Simulation summary

compound & system & method & remark & result \\
\hline
Al4 cluster adsorbed on graphene & putative global minimum, unreacted with the surface & rev-vdW-DF2 & the same calculation in r2SCAN+rVV10 missed its lab check & binding energy per atom relative to isolated adatoms (positive = bound) 0.51 eV; energy to remove one atom from the cluster as an isolated adatom 1.13 eV; formation energy per atom relative to the bulk metal 1.73 eV; binding energy per atom relative to free atoms (positive = bound) 1.61 eV; energy to split into supported clusters of 2 and 2 atoms 1.82 eV \\
Au_2 on monolayer h-BN & putative global minimum, unreacted with the surface & r2SCAN+rVV10 & this method missed its lab check & binding energy per atom relative to isolated adatoms (positive = bound) 1.26 eV; energy to remove one atom from the cluster as an isolated adatom 2.52 eV; formation energy per atom relative to the bulk metal 2.02 eV; binding energy per atom relative to free atoms (positive = bound) 1.80 eV \\
Mo_2 on the (101) surface of α-cristobalite SiO2 bearing 4.9 Cl atoms per nm² & putative global minimum, unreacted with the surface & rev-vdW-DF2 & the same calculation in r2SCAN+rVV10 missed its lab check; rests on an intact structure that is metastable against reacting with the surface & binding energy per atom relative to isolated adatoms (positive = bound) 2.15 eV; energy to remove one atom from the cluster as an isolated adatom 4.31 eV; formation energy per atom relative to the bulk metal 4.37 eV; binding energy per atom relative to free atoms (positive = bound) 2.39 eV \\
a 5-atom W cluster on Si(111), with one CH3 on each top Si atom & lowest form found, unreacted with the surface & r2SCAN+rVV10 & this method missed its lab check; rests on an intact structure that is metastable against reacting with the surface & binding energy per atom relative to isolated adatoms (positive = bound) 3.84 eV; energy to split into supported clusters of 3 and 2 atoms 7.33 eV \\
4-atom W cluster on the Ru(0001) surface & putative global minimum, unreacted with the surface & DFT-PBEsol & the same calculation in r2SCAN+rVV10 missed its lab check & binding energy per atom relative to isolated adatoms (positive = bound) 0.06 eV; energy to remove one atom from the cluster as an isolated adatom 0.16 eV; formation energy per atom relative to the bulk metal 1.43 eV; binding energy per atom relative to free atoms (positive = bound) 7.71 eV; energy to split into supported clusters of 2 and 2 atoms 0.65 eV \\
a 3-atom Ru cluster on Cu(111) & lowest form found, unreacted with the surface & RPBE & the same calculation in r2SCAN+rVV10 missed its lab check & binding energy per atom relative to isolated adatoms (positive = bound) 1.17 eV; energy to remove one atom from the cluster as an isolated adatom 1.85 eV; formation energy per atom relative to the bulk metal 2.07 eV; binding energy per atom relative to free atoms (positive = bound) 3.91 eV \\
In_4/TiN(111)-Ti (clean surface, Ti-terminated) & putative global minimum, unreacted with the surface & r2SCAN+rVV10 & this method missed its lab check; a larger cell may hold a lower, longer shape; the slab's magnetism may be an artefact & binding energy per atom relative to isolated adatoms (positive = bound) 0.28 eV; energy to remove one atom from the cluster as an isolated adatom 0.52 eV; binding energy per atom relative to free atoms (positive = bound) 3.55 eV; energy to split into supported clusters of 2 and 2 atoms 0.73 eV \\
Cu_2 cluster supported on a MoS2 monolayer & putative global minimum, unreacted with the surface & rev-vdW-DF2 & the same calculation in r2SCAN+rVV10 missed its lab check & binding energy per atom relative to isolated adatoms (positive = bound) 0.37 eV; energy to remove one atom from the cluster as an isolated adatom 0.74 eV; formation energy per atom relative to the bulk metal 1.83 eV; binding energy per atom relative to free atoms (positive = bound) 1.77 eV \\
Ru_2 on θ-TaN(0001) terminated by 1 ML NH at the next N sites & putative global minimum, unreacted with the surface & DFT-PBEsol & the same calculation in r2SCAN+rVV10 missed its lab check; rests on an intact structure that is metastable against reacting with the surface; an idealized termination & binding energy per atom relative to isolated adatoms (positive = bound) 0.17 eV; energy to remove one atom from the cluster as an isolated adatom 0.34 eV; formation energy per atom relative to the bulk metal 3.93 eV; binding energy per atom relative to free atoms (positive = bound) 3.84 eV \\
clean AlN(10-10) surface with an adsorbed Cu_2 cluster & putative global minimum, unreacted with the surface & HSE06+D3(BJ)//r2SCAN+rVV10 & the same calculation in r2SCAN+rVV10 missed its lab check; the flat form isn't level & binding energy per atom relative to isolated adatoms (positive = bound) 0.45 eV; energy to remove one atom from the cluster as an isolated adatom 0.90 eV; binding energy per atom relative to free atoms (positive = bound) 2.63 eV \\
Ir_4 cluster supported on a WSe2 monolayer & putative global minimum, unreacted with the surface & HSE06+D3(BJ)//r2SCAN+rVV10 & the same calculation in r2SCAN+rVV10 missed its lab check & binding energy per atom relative to isolated adatoms (positive = bound) 1.33 eV; binding energy per atom relative to free atoms (positive = bound) 3.88 eV \\
a 4-atom In cluster on bare ZrN(100) & lowest form found, unreacted with the surface & DFT-PBEsol & the same calculation in r2SCAN+rVV10 missed its lab check & binding energy per atom relative to isolated adatoms (positive = bound) 0.46 eV; energy to remove one atom from the cluster as an isolated adatom 0.82 eV; binding energy per atom relative to free atoms (positive = bound) 2.83 eV; energy to split into supported clusters of 2 and 2 atoms 0.56 eV \\
a 3-atom Sb cluster on monolayer WS2 & lowest form found, unreacted with the surface & rev-vdW-DF2 & the same calculation in r2SCAN+rVV10 missed its lab check; a much lower form may have been missed & binding energy per atom relative to isolated adatoms (positive = bound) 1.81 eV; energy to remove one atom from the cluster as an isolated adatom 2.35 eV; binding energy per atom relative to free atoms (positive = bound) 2.10 eV \\
2-atom Ag cluster on the Al(111) surface & putative global minimum, unreacted with the surface & DFT-PBEsol & the same calculation in r2SCAN+rVV10 missed its lab check & binding energy per atom relative to isolated adatoms (positive = bound) 0.15 eV; energy to remove one atom from the cluster as an isolated adatom 0.30 eV; formation energy per atom relative to the bulk metal 0.43 eV; binding energy per atom relative to free atoms (positive = bound) 2.66 eV \\
a 6-atom Pd cluster on W(110) & lowest form found, unreacted with the surface & r2SCAN+rVV10 & this method missed its lab check & binding energy per atom relative to isolated adatoms (positive = bound) 0.13 eV; energy to remove one atom from the cluster as an isolated adatom 0.18 eV; binding energy per atom relative to free atoms (positive = bound) 5.17 eV; energy to split into supported clusters of 4 and 2 atoms 0.28 eV; energy to split into supported clusters of 3 and 3 atoms 0.28 eV \\
clean m-HfO2(-111) surface with an adsorbed Bi_6 cluster & putative global minimum, unreacted with the surface & rev-vdW-DF2 & the same calculation in r2SCAN+rVV10 missed its lab check & binding energy per atom relative to isolated adatoms (positive = bound) 1.39 eV; energy to remove one atom from the cluster as an isolated adatom 1.73 eV; binding energy per atom relative to free atoms (positive = bound) 2.46 eV; energy to split into supported clusters of 4 and 2 atoms 0.67 eV; energy to split into supported clusters of 3 and 3 atoms 1.00 eV \\
6-atom Ta cluster on the Mo(110) surface & putative global minimum, unreacted with the surface & RPBE & the same calculation in r2SCAN+rVV10 missed its lab check & binding energy per atom relative to isolated adatoms (positive = bound) 0.64 eV; energy to remove one atom from the cluster as an isolated adatom 1.03 eV; formation energy per atom relative to the bulk metal 0.42 eV; binding energy per atom relative to free atoms (positive = bound) 7.05 eV; energy to split into supported clusters of 4 and 2 atoms 0.99 eV; energy to split into supported clusters of 3 and 3 atoms 1.21 eV \\
2-atom Au cluster on clean beta-phase Si3N4(0001) & putative global minimum, unreacted with the surface & rev-vdW-DF2 & the same calculation in r2SCAN+rVV10 missed its lab check; the surface is metastable, as it has a lower form; the flat form isn't level & binding energy per atom relative to isolated adatoms (positive = bound) 0.50 eV; energy to remove one atom from the cluster as an isolated adatom 1.00 eV; formation energy per atom relative to the bulk metal 0.40 eV; binding energy per atom relative to free atoms (positive = bound) 2.97 eV \\
cluster of 4 tungsten atoms on the (0001) face of α-Al2O3 fluorinated with 15.3 bridging fluorine atoms per square nanometer & putative global minimum, unreacted with the surface & r2SCAN+rVV10 & this method missed its lab check & binding energy per atom relative to isolated adatoms (positive = bound) 3.31 eV; energy to remove one atom from the cluster as an isolated adatom 5.14 eV; formation energy per atom relative to the bulk metal 4.87 eV; binding energy per atom relative to free atoms (positive = bound) 3.48 eV; energy to split into supported clusters of 2 and 2 atoms 5.72 eV \\
6-atom Co cluster on the Rh(111) surface & putative global minimum, unreacted with the surface & DFT-PBEsol & the same calculation in r2SCAN+rVV10 missed its lab check & binding energy per atom relative to isolated adatoms (positive = bound) 0.67 eV; energy to remove one atom from the cluster as an isolated adatom 0.97 eV; formation energy per atom relative to the bulk metal 0.74 eV; binding energy per atom relative to free atoms (positive = bound) 5.08 eV; energy to split into supported clusters of 4 and 2 atoms 1.54 eV; energy to split into supported clusters of 3 and 3 atoms 1.19 eV \\